DFT results

A Cl atom (in Cl2Si; bonded to Si; one of 2 alike) of the adsorbed product of the step O-H* + O-SiCl3* → (O)2SiCl2* + HCl (earlier: SiCl4 binds at O-H and loses Cl as HCl) on amorphous InGaZnO4 with 6.9 OH per nm² (coverage 0.86 per nm²) was studied in r2SCAN ΔSCF on r2SCAN+rVV10 geometries (remark: not checked against measurements; one small patch, and a learned potential made the glass; the surface is metastable, as it has a lower form; the product may have lower forms), where its Cl 2p3/2 binding energy shift relative to Cl bonded to Si in gas-phase SiCl₄ equals -1.88 eV, its Cl 2p3/2 binding-energy shift excluding final-state relaxation, relative to Cl bound to Si in gaseous SiCl₄ equals -1.06 eV and its core-hole screening part of the Cl 2p3/2 CLS relative to Cl bonded to Si in an isolated SiCl₄ molecule equals -0.82 eV.

Within r2SCAN ΔSCF on HSE06 geometries, an O atom (bonded to 4 Hf at 2.17 to 2.22 Å; 3.2 Å from the defect's centre; 2.6 Å into the monoclinic HfO2 from the interface) at an O vacancy (charge +1; spin moment 1 μB; 0.8 Å into the monoclinic HfO2 from the interface) in a stack of monoclinic HfO2(001) on amorphous SiO2 (remark: atoms' shifts narrowly missed their lab check; one small model of the interface; the mean of any spin-split line) is found to have an O 1s CLS vs. the average BE in the defect-free m-HfO₂ interior of 0.37 eV.

Within GGA-PBEsol, diffusion of the Ni self-interstitial along the coincidence interface of NiAl(110) with Ta-terminated WC-type TaN(0001) (13:20 lattice match, 16.1° rotation, strains of 1.5% and -0.6% in TaN) (remark: the same calculation in r2SCAN missed its lab check; an idealized interface) is found to have an energy barrier to migration along [001] of 1.45 eV, an energy barrier to migration along [11̄0] of 1.45 eV, a migration barrier along the easiest direction, referenced to bulk of 1.25 eV and a migration barrier in the easiest direction minus the bulk's, plus the segregation energy of -1.47 eV.

Within rev-vdW-DF2, solid C12H27S3Sb (SMILES CC(C)(C)[S][Sb]([S]C(C)(C)C)[S]C(C)(C)C) (molecular crystal, space group P63, 2 formula units per primitive cell, an ordered model of a disordered crystal) (remark: this method missed its lab check on differences between like compounds; probably too high, as the crystal has no thermal expansion or disorder) is found to have a Δ_subS at 298 K and 1 bar of 245 J/(mol K).

An arsenic atom occupying an oxygen lattice site in m-zirconium oxide (3-fold O site, q = +5, relaxed to an off-site As_i–V_O-like geometry, no phonon–carrier scattering, defect density 1e20 cm⁻³, isotropic average) was studied in PBEsol (partly with r2SCAN force constants) + T-matrix and Boltzmann transport (remark: the same calculation in r2SCAN missed its lab check on dopants that give free carriers; the defect's scattering is probably a little low; the host's anharmonic force constants fit less well than usual), where its lattice thermal conductivity suppression (1 − κ_L/κ_L,0) at room temperature equals 35 % and its increase in thermal resistivity at room temperature equals 51 m K/kW.

Within r2SCAN+rVV10, AlEt3 adsorbed on hydroxylated β-Ga2O3(010), with 5.8 terminal OH and 5.8 bridging OH per nm² (coverage 0.73 × 10¹⁴ cm⁻², molecular state) is found to have a closest bonding distance of adsorbate Al to surface O of 1.92 Å and a largest Al-C bond length change upon adsorption of 0.045 Å.

the gas-phase dissociative ionization e⁻ + Fe(C2Me2)(CO)4 → Fe(C2Me2)(CO)3 + CO⁺ + 2 e⁻ (C2Me2: 2-butyne) was studied in ωB97M-V//ωB97X-D3(BJ) (remark: not checked against measurements), where its thermochemical threshold at 0 K equals 14.84 eV.

the reaction Si2H6* → 2 SiH3* on Si-terminated C54-TiSi2(111) precovered with 5.9 I per nm² (slab area 1.36 × 10⁻¹⁴ cm² per cell) was studied in RPBE//rev-vdW-DF2 (remark: the surface itself rearranges; the layer has a lower arrangement that the search missed; the saddle has no imaginary mode on a rigid slab; the layer rearranges into a higher form than its reference, and a lower one may exist), where its activation energy of the reverse reaction from the separately adsorbed products equals 1.68 eV.

Within r²SCAN, a Ga atom (with a share of the trapped electrons; neighbours O at 1.88, 1.91 and 1.92 Å; nearest metal In at 2.65 Å; 3.42 Å from the defect) at interstitial H (charge -1; as a hydroxyl; nearest metals In at 2.4 Å, Ga at 2.4 Å, In at 2.6 Å, In at 2.6 Å and In at 3.1 Å) in amorphous In-Ga mixed oxide with a molar In-to-Ga ratio of 2:1 (remark: a learned potential made the glass; metals trap two of the electrons, and in HSE06 such forms are almost never as stable as charge +1; includes a lasting rearrangement of the glass) is found to have a n_s(defect) − n_s(no defect) within the same atom's sphere of 0.15.

the fragmentation of adsorbed SiBr₃N(CH₃)₂ into N(CH₃)₂ and SiBr₃ adspecies on Si-terminated Mo₅Si₃(110) was studied in rev-vdW-DF2 (remark: this method missed its lab check; only an estimate, as no saddle converged; further bonds break past the saddle; the top lies below the separated reactants or products), where its activation energy (E_a) relative to the adsorbed reactant state equals -0.09 eV and its apparent activation energy relative to the gas-phase reactant equals -0.76 eV.

C₂H₅* → CH₃CH* + H* over the clean Al-terminated D023-ZrAl₃(110) surface was studied in harmonic transition-state theory on rev-vdW-DF2 (remark: this method missed its lab check on barriers), where its log₁₀ of the forward rate constant k_f (s⁻¹) at 200 °C equals 0.8, its log₁₀ of the forward rate constant k_f (s⁻¹) at 300 °C equals 2.8, its log₁₀ of the forward rate constant k_f (s⁻¹) at 400 °C equals 4.3 and its log₁₀(k_−1/s⁻¹), reverse step, per site with θ = 1 for each reacting adsorbate, T = 300 °C equals 1.5.

Within r2SCAN ΔSCF on r2SCAN+rVV10 geometries, a Cl atom (in Cl3Si; bonded to Si, and to Ti of the surface; one of 2 alike) of the adsorbed product of the step SiCl3* → SiCl2* + Cl* (earlier: Si2Cl6 dissociates at its bond to SiCl3; SiCl3 = trichlorosilyl) on clean (100)-oriented TiN surface (surface coverage 0.86 nm⁻²) (remark: not checked against measurements; the program warned about the relaxation's electronic state; the product may have lower forms) is found to have a ΔBE(Cl 2p3/2) vs. Cl bonded to Si in Si₂Cl₆(g) (adsorbate-free surface work function Φ added) of -3.94 eV, a Cl 2p3/2 BE shift, initial-state part (adsorbate-free surface WF added, reference: Cl bonded to Si in gas-phase Si₂Cl₆) of -1.77 eV and a Cl 2p3/2 BE shift due to final-state effects, referenced to Cl bound to Si in Si₂Cl₆ vapor (WF of the adsorbate-free surface added to the BE) of -2.17 eV.

Within HSE, a complex of a nitrogen atom occupying an oxygen lattice site and a scandium atom occupying a hafnium lattice site in baddeleyite-type hafnium dioxide (charge +1, spin 1/2, on the O site with 3 Hf at a mean 2.08 Å, about C1 symmetry, nucleus: N with 1 O at 1.39 Å, 1 Sc at 2.13 Å and 1 Hf at 2.22 Å, part of the defect and with the most spin) is found to have a nitrogen-14 hyperfine interaction tensor eigenvalue closest to zero of -6.11 MHz, an intermediate-magnitude principal value of the ¹⁴N hyperfine tensor of -8.62 MHz, a ¹⁴N HFC tensor principal value of greatest magnitude of 114 MHz and a core-polarization contribution to the ¹⁴N isotropic hyperfine coupling constant of -40.4 MHz.

Within PBEsol at r2SCAN's lattice, a complex of a manganese atom occupying a gallium lattice site and a silicon atom occupying a gallium lattice site in GaN (gallium(III) nitride) (charge +1, Cs symmetry, local vibrational mode: the highest of 8, mainly a stretch of N-Si) is found to have an ω_harm of 780 cm⁻¹.

Cr on Ga's site in luzonite Ga3AlAs4 [P-43m] (an ordered alloy) was studied in DD-RSH-CAM (remark: less sure for a partly filled d or f shell; a charge may not be stable; this method missed its lab check), where its (+1/0) donor level above the valence band equals 0.00 eV and its (+1/0) donor level below the conduction band equals 1.89 eV.

Within rev-vdW-DF2 with HSE06 band edges, an erbium atom occupying a cadmium lattice site in CdTe (cadmium(II) telluride) (μ_i = μ_i(pure element) for every species) (remark: the guest's 4f shell is frozen; not checked against measurements) is found to have a midgap formation energy of -1.44 eV and a ground-state defect charge for E_F − E_V = E_g/2 of 1 e.

Within RPBE on r2SCAN geometries, Ir migration by the vacancy mechanism in Ru2Al3 [I4/mmm] (on Al's site, paired with a vacancy of Al) (remark: not checked against measurements; the host rearranges differently round the pair and the lone vacancy; in the lowest pair an atom of Ru has filled the Al vacancy and left its own site empty) is found to have a vacancy–solute binding energy, positive for attraction of 0.75 eV.

Within optB88-vdW//rev-vdW-DF2, CH₃C/NiAl(100) adlayer system with Al termination (slab area 1.0 × 10⁻¹⁴ cm² per cell) (remark: not checked against measurements; a forced packing, past saturation) is found to have an average formation energy per adsorbed species at 12.1 per square nanometre, relative to CH₄ and H₂ in the gas phase of 3.18 eV.

Within PBE0-D3(BJ) on r2SCAN+rVV10 geometries, the reaction Ge-S + NH3 → Ge-NH2 + H-S of one molecule with one Ge-S bond in GeS₂ in non-crystalline form (for one 2.42 Å Ge–S bond selected for low product energy, attacked Ge coordinated by 2 S, leaving S by 2 Ge, Ge–S–Ge angle 89°) (remark: the same calculation in r2SCAN+rVV10 missed its lab check on reaction energies; a learned potential made the glass; other bonds change too; includes a lasting rearrangement of the glass; the search may have missed a lower form) is found to have a reaction energy ΔE referenced to the isolated molecule and the bare glass, negative if favorable of -0.03 eV.

Within r2SCAN + T-matrix, a sodium atom occupying a silicon lattice site in 4H-carborundum (polytype 4H, cubic (k) Si lattice site, charge state q = -3) (remark: not checked against measurements; the defect's scattering is probably a little low; a charged defect's resonance can depend on the cell's size) is found to have a lowest resonance frequency in phonon scattering from the phase shifts, including broad resonances of 6.1 THz.

A Zn atom (neighbours O at 2.00, 2.05, 2.06 and 2.09 Å; H at 1.70 Å; nearest metal Ga at 3.07 Å; 1.7 Å from the defect) at interstitial H (charge -1; as H on metal; nearest metals Zn at 1.7 Å, Zn at 1.8 Å, Ga at 3.1 Å, Zn at 3.1 Å and Ga at 3.2 Å) in In-Ga-Zn oxide (amorphous, 3:2:1 metal atomic ratio) was studied in LAK on r2SCAN geometries (remark: such values missed their lab check; a learned potential made the glass; usually not the lowest form at this charge), where its ⁶⁷Zn C_Q equals 18.0 MHz and its η (EFG) equals 0.53.

Within r2SCAN molecular dynamics, the recoil ejection of GeF from the surface of F/Ge(100) at a coverage of 6.3 nm⁻² (substrate initially bare with p(2×2) buckled dimers) (GeF group with 3 Ge–Ge bonds to the solid and its Ge at 1.64 Å below the outermost atom, launched as a whole with 6.209 eV along the outward normal, 1.28 nm² surface cell, T = 0 K, single trajectory) is found to have a kinetic energy of GeF along the surface normal at t = 155.4 fs of 1.05 eV and a kinetic energy of GeF along the surface normal at t = 191.36 fs of 0.87 eV.

Within HSE06 on r2SCAN+rVV10 geometries, the antipolar Pbca phase of HfO₂ with Ba and Ta substituted on 6.25% and 12.5% of the cation sites, respectively (zero stress, one Hf₂₆Ta₄Ba₂O₆₄ special quasirandom structure (SQS)) (remark: not checked against measurements) is found to have an E_HOMO − E_HOMO(polar Pca2_1 phase), anion-aligned of 0.03 eV and a conduction-band-minimum shift from the polar Pca21 phase's value, anion-aligned of -0.09 eV.

the gas-phase silylation Ir(acac)(CO)2 + SiHCl3 → Ir(SiCl3)(CO)2 + Hacac (Hacac: acetylacetone (enol), acac: acetylacetonate) was studied in ωB97X-D3(BJ) (remark: an atom bridges the metal and another atom in the product), where its length of the newly formed H–O bond in the second product equals 1.01 Å and its Mayer bond order (MBO) of the newly formed H–O bond in the second product equals 0.86.